Computed values

| formula | symmetry | case | measured | functional | result |
|---|---|---|---|---|---|
| monoclinic CsVSe₂ | C2/c | - | - | HSE06 | maximum local spin moment 1.989 μB |
| cubic Zn₃Te₂Cl₂ | I2₁3 | - | - | PBEsol | formation energy from the elements -0.58 eV/atom |
| tetragonal Ti₃MoWAl | I4/mmm | - | - | PBEsol | longitudinal sound velocity vl (polycrystalline) 5.450 km/s; polycrystalline shear wave velocity 2.694 km/s; Debye temperature from elastic wave velocities 359.8 K |
| rhombohedral SrWO₄ | R3̄m | - | - | PBEsol+U | volume 12.0 Å3/atom |
| ThCdNAs | R-3m | +1.5% uniaxial strain along [11-20], other dimensions held | - | HSE06 | lowest ω_opt(Γ) (< 0 if imaginary) 62.45 1/cm |
| cubic Sr₃AsCl₃ | Pm3̄m | - | - | N12 | εs 10.5 |
| TiSi2-type TiGe₂ | - | (001)-plane biaxial strain: +0.5% | - | PET-MAD-S 1.6 (machine-learned potential) | lowest ω_opt(Γ) (< 0 if imaginary) 75.29 1/cm |
| trigonal In₃As₂S | P3̄m1 | - | - | SevenNet-l3i5 (machine-learned potential) | GH 19.02 GPa; modulus of elasticity (Hill average) 51.11 GPa; C11 77.48 GPa; C12 46.10 GPa; C13 40.84 GPa; C33 79.59 GPa |
| tetragonal CaZrPt₂ | P4/mmm | - | - | AM05 | formation energy from the elements -0.91 eV/atom |
| trigonal Ca₂MnO₃ | P3̄m1 | - | - | PBEsol | compression modulus 130 GPa |
| tetragonal Sc₂CS | I4̄2d | - | - | r2SCAN | lowest ω_opt(Γ) (< 0 if imaginary) 113.5 1/cm; ε∞ (isotropic average) 9.757; static refractive index n(0) averaged over directions 3.123 |
| triclinic CdZnI₃Br | P1 | - | - | r2SCAN+D3(BJ) | volume 38.9 Å3/atom |
| hexagonal LiSr₂AgSb₂ | P6̄m2 | - | - | MACE-MPA-0 (machine-learned potential) | C44 28.51 GPa; ν (Hill average) 0.213; longitudinal sound velocity vl (polycrystalline) 3.746 km/s; polycrystalline shear wave velocity 2.262 km/s; Debye temperature from elastic wave velocities 244.7 K |
| chalcopyrite ZnSnP2 | I-42d | +3% uniaxial strain along [110] | unstrained ZnSnP2 (I-42d): band gap 1.66 eV | HISS+SOC | calculated bandgap 1.89 eV |
| tetragonal Ta₂MnFeRu₄ | I4/mmm | - | - | PBEsol | ν (Hill average) 0.315; longitudinal sound velocity vl (polycrystalline) 5.479 km/s; polycrystalline shear wave velocity 2.848 km/s; Debye temperature from elastic wave velocities 391.9 K |
| tetragonal ScSbS | P4/nmm | - | - | SevenNet-0 (machine-learned potential) | formation energy from the elements -1.24 eV/atom |